Computed values

BaCN2 in Pnma
functional: r2SCAN+rVV10
net magnetization: 0.00 μB per atom

SrAlSi2 in P-3m1
functional: r2SCAN meta-GGA
E_f: -0.37 eV per atom

Hg4BrF in I4mm, #107
functional: HSE06 hybrid DFT
calculated direct band gap: 0.81 eV

SnPo in Pnma, #62
functional: vdW-DF-cx
volume per atom: 32.6 A^3/atom

SrMg2Pd3 in P6/mmm, #191
functional: r2SCAN meta-GGA
net magnetization: 0.00 μB per atom

LaIr3B2 in P6/mmm
functional: r2SCAN meta-GGA
E_f: -0.71 eV per atom

CuTe2I in P2_1/c, #14
functional: a calculation of effective masses (r2SCAN on HSE06+D3's structure, without spin-orbit coupling)
effective hole mass mh* along the direction of smallest mass: 0.93 m0
effective hole mass mh* along the direction of largest mass: 2.08 m0
energy separation to the next band at the valence band maximum: 0.25 eV
smallest splitting between the lowest and next conduction bands near the conduction band minimum: 0.02 eV
minimum energy spacing between the highest and second-highest valence bands near the band edge: 0.00 eV

LiNbO3-type ZnTiO3 in R3c
functional: r2SCAN meta-GGA
ε_elec from r2SCAN: 5.53

half-Heusler TiPtGe in F-43m, #216, temperature: 300
functional: r2SCAN meta-GGA
largest eigenvalue of κ_lat (r2SCAN, phonon BTE, T = 300 K): 27.10 W m-1 K-1
worst-direction phonon thermal conductivity kph at 300 K (Boltzmann transport, r2SCAN): 27.10 W m-1 K-1
ratio of maximum to minimum directional lattice thermal conductivity at 300 K from the Boltzmann transport equation with the r2SCAN functional: 1.00
Tr(κL)/3 of the isotopically pure material at 300 K (BTE, r2SCAN functional): 28.02 W m-1 K-1
mean relative spectral width of the phonon modes at 300 K from Boltzmann transport theory at the r²SCAN level: 0.4 %
relative coherence contribution to the lattice thermal conductivity at 300 K (BTE, r2SCAN): 1 %

HoHg in Pm-3m
functional: DFT (PBEsol)
thermal pressure coefficient at 300 K (PBEsol): 2.94 MPa/K
absolute value of the temperature derivative of pressure at constant volume and 300 K, calculated with PBEsol: 2.94 MPa/K

CsCd4P3 in P4/mmm, #123
functional: r2SCAN meta-GGA
volume per atom: 26.4 A^3/atom

zirconium nitride bromide (ZrNBr) in R-3m, #166
functional: r2SCAN+D4
static dielectric constant ε0: 11.4

Cu3NbSe2S2 in P-42m, #111
functional: r2SCAN+rVV10
crystallographic density Dx: 4.98 g/cm³
energy above the lowest-energy combination of other phases: 1 meV atom⁻¹
E_coh: 4.48 eV per atom

KMg2F5 in P-62m, #189
functional: r2SCAN meta-GGA
high-frequency dielectric constant ε∞: 1.89
lowest optical phonon frequency: 89 1/cm
highest Γ-point phonon frequency including LO–TO splitting: 651 1/cm
dielectric factor 1/ε∞ − 1/ε0 in the Fröhlich coupling: 0.374

RbMo3S3 in P63/m
functional: r2SCAN meta-GGA
E_f: -0.96 eV per atom

Rb2Cr3Se4 in Cm, #8
functional: r2SCAN+rVV10
remark: or more
effective hole mass mh* along the direction of largest mass: 50 m0